Relaxed structures from a DFT study of Si2Cl6 adsorbed on Ni-terminated δ-Ni2Si(100) (axes b < a < c) precovered with 3.8 CO per nm²

They can include metastable forms and reference structures, such as a clean host or a free molecule. Learned potentials proposed many of the starting structures, and made any amorphous part.

A slab (C4Cl6Ni48O4Si26), relaxed in rev-vdW-DF2 with the first 32 atoms held:
88
Lattice="10.2355 0 0 -0.551 10.2207 0 0 0 27.5" pbc="T T F"
Ni 0.311 1.679 6
Ni 7.85 4.234 6
Ni 5.154 6.789 6
Ni 2.457 9.344 6
Ni 4.737 0.949 6.646
Ni 2.041 3.504 6.646
Ni 9.58 6.059 6.646
Ni 6.883 8.614 6.646
Si 9.008 0.055 6.872
Si 6.311 2.61 6.872
Si 3.615 5.165 6.872
Si 0.918 7.72 6.872
Si 2.542 1.332 7.232
Si -0.155 3.887 7.232
Si 7.384 6.443 7.232
Si 4.687 8.998 7.232
Ni 8.507 2.226 7.459
Ni 5.81 4.782 7.459
Ni 3.114 7.337 7.459
Ni 0.417 9.892 7.459
Ni 6.777 0.401 8.104
Ni 4.081 2.956 8.104
Ni 1.384 5.511 8.104
Ni 8.923 8.067 8.104
Ni 0.762 2.154 8.508
Ni 8.3 4.709 8.508
Ni 5.604 7.264 8.508
Ni 2.907 9.819 8.508
Ni 9.268 0.329 9.154
Ni 6.571 2.884 9.154
Ni 3.874 5.439 9.154
Ni 1.178 7.994 9.154
Si 5 1.231 9.306
Si 2.301 3.778 9.31
Si 9.847 6.337 9.305
Si 7.15 8.897 9.295
Si 8.748 2.472 9.735
Si 0.65 10.146 9.735
Si 6.043 5.019 9.795
Si 3.339 7.582 9.794
Ni 2.772 1.576 9.89
Ni 0.076 4.131 9.89
Ni 7.638 6.709 9.887
Ni 4.94 9.266 9.887
Ni 4.467 3.396 10.569
Ni 1.802 5.921 10.568
Ni 7.251 0.931 10.68
Ni 9.426 8.568 10.679
Ni 0.239 1.601 11.08
Ni 7.866 4.162 11.077
Ni 5.189 6.827 11.055
Ni 2.386 9.357 11.075
Ni 4.698 0.904 11.512
Ni 1.968 3.428 11.524
Ni 9.536 6.017 11.512
Ni 6.869 8.601 11.499
Si 2.499 1.291 12.178
Si 6.224 2.53 12.173
Si -0.194 3.844 12.179
Ni 5.76 4.75 12.248
Si 3.511 5.056 12.164
Si 7.35 6.395 12.165
Ni 3.085 7.285 12.249
Si 0.844 7.628 12.169
Si 4.642 8.962 12.165
Si 8.382 10.197 12.159
Ni 8.488 2.202 12.643
Ni 0.395 9.87 12.641
Ni 4.017 2.889 12.931
Ni 1.32 5.446 12.931
Ni 6.683 0.307 13.01
Ni 8.833 7.968 13.008
C 8.742 2.409 14.378
C 0.604 10.109 14.377
C 6.518 0.112 14.754
C 8.635 7.792 14.752
Cl 3.832 2.643 15.215
Cl 1.082 5.261 15.215
O 1.279 0.043 15.515
O 8.913 2.527 15.513
Cl 6.183 5.064 15.466
Cl 3.387 7.725 15.456
O 8.513 7.666 15.893
O 5.846 10.217 15.896
Si 4.46 4.337 16.281
Si 2.743 5.973 16.278
Cl 4.799 3.715 18.195
Cl 2.103 6.291 18.189

A slab (C4Cl6Ni48O4Si26), relaxed in rev-vdW-DF2 with the first 32 atoms held:
88
Lattice="10.2355 0 0 -0.551 10.2207 0 0 0 27.5" pbc="T T F"
Ni 0.311 1.679 6
Ni 7.85 4.234 6
Ni 5.154 6.789 6
Ni 2.457 9.344 6
Ni 4.737 0.949 6.646
Ni 2.041 3.504 6.646
Ni 9.58 6.059 6.646
Ni 6.883 8.614 6.646
Si 9.008 0.055 6.872
Si 6.311 2.61 6.872
Si 3.615 5.165 6.872
Si 0.918 7.72 6.872
Si 2.542 1.332 7.232
Si -0.155 3.887 7.232
Si 7.384 6.443 7.232
Si 4.687 8.998 7.232
Ni 8.507 2.226 7.459
Ni 5.81 4.782 7.459
Ni 3.114 7.337 7.459
Ni 0.417 9.892 7.459
Ni 6.777 0.401 8.104
Ni 4.081 2.956 8.104
Ni 1.384 5.511 8.104
Ni 8.923 8.067 8.104
Ni 0.762 2.154 8.508
Ni 8.3 4.709 8.508
Ni 5.604 7.264 8.508
Ni 2.907 9.819 8.508
Ni 9.268 0.329 9.154
Ni 6.571 2.884 9.154
Ni 3.874 5.439 9.154
Ni 1.178 7.994 9.154
Si 4.995 1.221 9.302
Si 2.298 3.775 9.3
Si 9.837 6.33 9.3
Si 7.141 8.886 9.302
Si 8.728 2.46 9.793
Si 6.032 5.015 9.792
Si 3.335 7.571 9.792
Si 0.638 10.126 9.792
Ni 2.773 1.577 9.903
Ni 0.076 4.132 9.904
Ni 7.616 6.687 9.903
Ni 4.92 9.244 9.899
Ni 7.183 0.829 10.573
Ni 4.487 3.384 10.572
Ni 1.79 5.94 10.57
Ni 9.328 8.496 10.572
Ni 0.346 1.717 11.054
Ni 7.886 4.271 11.054
Ni 5.189 6.828 11.053
Ni 2.493 9.382 11.053
Ni 4.721 0.935 11.516
Ni 2.023 3.489 11.515
Ni 9.564 6.042 11.515
Ni 6.869 8.598 11.517
Si 2.531 1.323 12.214
Ni 8.488 2.207 12.248
Si 6.25 2.546 12.176
Si -0.166 3.876 12.218
Ni 5.794 4.764 12.247
Si 3.554 5.101 12.159
Si 7.375 6.432 12.215
Si 0.857 7.657 12.158
Si 4.677 8.988 12.208
Ni 0.399 9.875 12.247
Si 8.396 10.21 12.177
Ni 3.097 7.319 12.25
Ni 6.748 0.371 12.96
Ni 4.052 2.931 12.962
Ni 1.36 5.487 12.958
Ni 8.898 8.037 12.962
C 6.68 0.306 14.722
C 4.014 2.908 14.729
C 1.359 5.495 14.723
C 8.87 8.001 14.729
Cl 5.115 6.785 15.384
Cl 2.415 9.353 15.382
O 6.632 0.26 15.871
O 3.993 2.906 15.879
O 1.374 5.523 15.874
O 8.86 7.984 15.879
Si 4.615 7.245 17.334
Si 2.899 8.88 17.332
Cl 4.076 0.349 18.294
Cl 3.967 5.544 18.262
Cl 6.27 7.953 18.3
Cl 1.23 8.153 18.261

A slab (C4Cl6Ni48O4Si26), relaxed in rev-vdW-DF2 with the first 32 atoms held:
88
Lattice="10.2355 0 0 -0.551 10.2207 0 0 0 27.5" pbc="T T F"
Ni 0.311 1.679 6
Ni 7.85 4.234 6
Ni 5.154 6.789 6
Ni 2.457 9.344 6
Ni 4.737 0.949 6.646
Ni 2.041 3.504 6.646
Ni 9.58 6.059 6.646
Ni 6.883 8.614 6.646
Si 9.008 0.055 6.872
Si 6.311 2.61 6.872
Si 3.615 5.165 6.872
Si 0.918 7.72 6.872
Si 2.542 1.332 7.232
Si -0.155 3.887 7.232
Si 7.384 6.443 7.232
Si 4.687 8.998 7.232
Ni 8.507 2.226 7.459
Ni 5.81 4.782 7.459
Ni 3.114 7.337 7.459
Ni 0.417 9.892 7.459
Ni 6.777 0.401 8.104
Ni 4.081 2.956 8.104
Ni 1.384 5.511 8.104
Ni 8.923 8.067 8.104
Ni 0.762 2.154 8.508
Ni 8.3 4.709 8.508
Ni 5.604 7.264 8.508
Ni 2.907 9.819 8.508
Ni 9.268 0.329 9.154
Ni 6.571 2.884 9.154
Ni 3.874 5.439 9.154
Ni 1.178 7.994 9.154
Si 5.005 1.23 9.312
Si 2.309 3.787 9.302
Si 9.846 6.341 9.309
Si 7.143 8.889 9.299
Si 6.043 5.034 9.736
Si 3.353 7.583 9.737
Si 8.732 2.471 9.793
Si 0.65 10.13 9.794
Ni 2.796 1.6 9.892
Ni 0.098 4.155 9.892
Ni 7.617 6.685 9.88
Ni 4.916 9.243 9.882
Ni 7.191 0.811 10.567
Ni 9.31 8.503 10.568
Ni 4.59 3.457 10.688
Ni 1.857 6.046 10.686
Ni 0.351 1.719 11.052
Ni 7.78 4.244 11.074
Ni 5.076 6.706 11.086
Ni 2.471 9.274 11.075
Ni 4.695 0.907 11.523
Ni 2.026 3.491 11.508
Ni 9.538 6.015 11.518
Ni 6.805 8.533 11.504
Si 8.356 10.167 12.148
Si 2.509 1.287 12.173
Ni 8.479 2.173 12.239
Si 6.238 2.509 12.198
Si -0.199 3.854 12.173
Si 3.538 5.085 12.169
Si 7.335 6.395 12.159
Si 0.821 7.641 12.196
Si 4.644 8.951 12.164
Ni 0.365 9.86 12.245
Ni 5.79 4.756 12.647
Ni 3.092 7.317 12.647
Ni 6.721 0.314 12.928
Ni 8.837 8.002 12.926
Ni 3.992 2.86 13.019
Ni 1.29 5.424 13.017
C 6.025 4.987 14.382
C 3.352 7.552 14.378
C 3.801 2.754 14.77
C 1.164 5.296 14.773
Cl 8.463 7.764 15.2
Cl 6.002 10.187 15.215
Cl 1.387 0.198 15.482
Cl 9.227 2.591 15.473
O 6.168 5.124 15.519
O 3.518 7.689 15.512
O 3.693 2.703 15.918
O 1.089 5.255 15.923
Si 7.698 9.442 16.194
Si 9.912 0.886 16.366
Cl 7.063 8.79 18.018
Cl 0.028 1.243 18.344

A slab (C4Cl6Ni48O4Si26), relaxed in rev-vdW-DF2 with the first 32 atoms held:
88
Lattice="10.2355 0 0 -0.551 10.2207 0 0 0 27.5" pbc="T T F"
Ni 0.311 1.679 6
Ni 7.85 4.234 6
Ni 5.154 6.789 6
Ni 2.457 9.344 6
Ni 4.737 0.949 6.646
Ni 2.041 3.504 6.646
Ni 9.58 6.059 6.646
Ni 6.883 8.614 6.646
Si 9.008 0.055 6.872
Si 6.311 2.61 6.872
Si 3.615 5.165 6.872
Si 0.918 7.72 6.872
Si 2.542 1.332 7.232
Si -0.155 3.887 7.232
Si 7.384 6.443 7.232
Si 4.687 8.998 7.232
Ni 8.507 2.226 7.459
Ni 5.81 4.782 7.459
Ni 3.114 7.337 7.459
Ni 0.417 9.892 7.459
Ni 6.777 0.401 8.104
Ni 4.081 2.956 8.104
Ni 1.384 5.511 8.104
Ni 8.923 8.067 8.104
Ni 0.762 2.154 8.508
Ni 8.3 4.709 8.508
Ni 5.604 7.264 8.508
Ni 2.907 9.819 8.508
Ni 9.268 0.329 9.154
Ni 6.571 2.884 9.154
Ni 3.874 5.439 9.154
Ni 1.178 7.994 9.154
Si 4.997 1.227 9.303
Si 2.3 3.777 9.312
Si 9.839 6.333 9.312
Si 7.147 8.889 9.303
Si 8.751 2.484 9.719
Si 6.036 5.008 9.798
Si 3.343 7.579 9.789
Si 0.631 10.129 9.798
Ni 2.767 1.573 9.904
Ni 0.081 4.137 9.908
Ni 7.613 6.68 9.904
Ni 4.946 9.271 9.885
Ni 4.475 3.38 10.572
Ni 1.785 5.934 10.566
Ni 9.325 8.483 10.572
Ni 7.284 0.936 10.673
Ni 5.191 6.831 11.044
Ni 2.497 9.384 11.044
Ni 0.241 1.713 11.07
Ni 7.888 4.166 11.07
Ni 4.725 0.936 11.518
Ni 2.01 3.458 11.527
Ni 9.536 6.026 11.527
Ni 6.871 8.601 11.518
Si 8.936 0.004 12.184
Si 2.526 1.31 12.22
Si 6.264 2.535 12.183
Si -0.17 3.872 12.208
Ni 5.79 4.758 12.224
Si 3.547 5.085 12.162
Si 7.363 6.426 12.22
Ni 3.083 7.304 12.227
Si 0.842 7.648 12.162
Si 4.664 8.973 12.165
Ni 0.394 9.87 12.224
Ni 8.511 2.231 12.682
Ni 6.698 0.318 12.989
Ni 4.064 2.918 12.97
Ni 1.354 5.479 12.957
Ni 8.886 8.047 12.97
C 8.747 2.483 14.413
C 4.042 2.894 14.733
C 1.357 5.481 14.722
C 8.864 8.022 14.733
Cl 6.56 0.17 15.311
Cl 5.212 7.115 15.416
Cl 2.78 9.42 15.414
O 8.894 2.641 15.546
O 4.047 2.882 15.885
O 1.385 5.509 15.874
O 8.852 8.025 15.886
Si 4.659 8.967 16.078
Si 4.798 9.117 18.407
Cl 4.841 0.793 18.965
Cl 6.714 8.697 18.971
Cl 3.5 7.761 19.214

A slab (C4Cl6Ni48O4Si26), relaxed in rev-vdW-DF2 with the first 32 atoms held:
88
Lattice="10.2355 0 0 -0.551 10.2207 0 0 0 27.5" pbc="T T F"
Ni 0.311 1.679 6
Ni 7.85 4.234 6
Ni 5.154 6.789 6
Ni 2.457 9.344 6
Ni 4.737 0.949 6.646
Ni 2.041 3.504 6.646
Ni 9.58 6.059 6.646
Ni 6.883 8.614 6.646
Si 9.008 0.055 6.872
Si 6.311 2.61 6.872
Si 3.615 5.165 6.872
Si 0.918 7.72 6.872
Si 2.542 1.332 7.232
Si -0.155 3.887 7.232
Si 7.384 6.443 7.232
Si 4.687 8.998 7.232
Ni 8.507 2.226 7.459
Ni 5.81 4.782 7.459
Ni 3.114 7.337 7.459
Ni 0.417 9.892 7.459
Ni 6.777 0.401 8.104
Ni 4.081 2.956 8.104
Ni 1.384 5.511 8.104
Ni 8.923 8.067 8.104
Ni 0.762 2.154 8.508
Ni 8.3 4.709 8.508
Ni 5.604 7.264 8.508
Ni 2.907 9.819 8.508
Ni 9.268 0.329 9.154
Ni 6.571 2.884 9.154
Ni 3.874 5.439 9.154
Ni 1.178 7.994 9.154
Si 4.999 1.225 9.312
Si 2.305 3.784 9.31
Si 9.847 6.341 9.307
Si 7.149 8.894 9.311
Si 3.349 7.596 9.731
Si 0.663 10.141 9.731
Si 8.738 2.46 9.798
Si 6.031 5.025 9.798
Ni 2.773 1.577 9.896
Ni 0.097 4.154 9.885
Ni 7.637 6.708 9.885
Ni 4.919 9.242 9.896
Ni 7.165 0.817 10.568
Ni 4.475 3.365 10.568
Ni 1.883 6.039 10.67
Ni 9.423 8.594 10.67
Ni 7.88 4.265 11.045
Ni 0.337 1.608 11.072
Ni 5.082 6.811 11.071
Ni 2.392 9.275 11.08
Ni 4.679 0.887 11.52
Ni 1.995 3.47 11.52
Ni 9.555 6.032 11.519
Ni 6.853 8.567 11.521
Si 2.512 1.302 12.186
Ni 8.459 2.18 12.22
Si 6.217 2.51 12.178
Si -0.192 3.84 12.167
Ni 5.767 4.731 12.22
Si 3.523 5.094 12.18
Si 7.339 6.403 12.166
Si 0.842 7.639 12.191
Si 4.66 8.967 12.186
Si 8.392 10.18 12.182
Ni 3.104 7.332 12.655
Ni 0.413 9.881 12.657
Ni 6.737 0.337 12.964
Ni 4.019 2.912 12.963
Ni 1.281 5.432 12.982
Ni 8.85 7.959 12.983
C 3.354 7.627 14.376
C 0.698 10.138 14.378
C 6.649 0.258 14.721
C 3.943 2.816 14.72
Cl 1.271 5.292 15.313
Cl 8.713 7.929 15.315
O 1.44 0.08 15.505
Cl 9.181 2.841 15.455
Cl 6.404 5.462 15.453
O 3.514 7.823 15.502
O 6.606 0.201 15.873
O 3.887 2.765 15.871
Si 9.82 4.573 16.325
Si 8.094 6.201 16.325
Cl 0.188 4.225 18.243
Cl 7.71 6.78 18.244
